Calculated properties

Nb<sub>3</sub>B<sub>4</sub> [C2/m, No. 12], niobium-site indium (In<sub>Nb</sub>) (7-fold site), sublattice concentration 1/15 by r2SCAN+SOC => DOS within ~0.4 eV of E<sub>F</sub> 0.262 states/eV per atom
Zr5Ge3N [P63/mcm] by PBEsol => DOS within ~0.4 eV of E<sub>F</sub> 0.459 states/eV per atom, polycrystalline shear modulus in the Voigt-Reuss-Hill approximation 102.6 GPa, Young's modulus E in the Hill approximation 252.3 GPa, C11 312.7 GPa, C12 94.63 GPa, C13 77.80 GPa
Ag<sub>7</sub>Al [Fm-3m, No. 225], neutral aluminum self-interstitial (Al<sub>i</sub>), 32 atoms/cell by HISS => DOS within ~0.4 eV of E<sub>F</sub> 0.233 states/eV per atom
NbV<sub>2</sub>C [Cmcm, No. 63], vanadium-site molybdenum (Mo<sub>V</sub>), sublattice concentration 1/12 by r2SCAN => DOS within ~0.4 eV of E<sub>F</sub> 0.442 states/eV per atom